SrAg2Te2 (P-3m1, no. 164) | PBEsol (remark: doubtful) | orientationally averaged electronic relative permittivity ε_r,∞ 9.944 | directionally averaged long-wavelength refractive index 3.153
Fr2Ga2Sb2O (C2/m, no. 12) | r2SCAN+D3(BJ) (remark: doubtful) | orientationally averaged electronic relative permittivity ε_r,∞ 7.996 | directionally averaged long-wavelength refractive index 2.828
Rb4Pd2As3P (Pm, no. 6) | r2SCAN (remark: doubtful) | orientationally averaged electronic relative permittivity ε_r,∞ 6.658 | directionally averaged long-wavelength refractive index 2.580
Cs2TlInO4 (P2/m, no. 10) | PBEsol | orientationally averaged electronic relative permittivity ε_r,∞ 5.177 | directionally averaged long-wavelength refractive index 2.275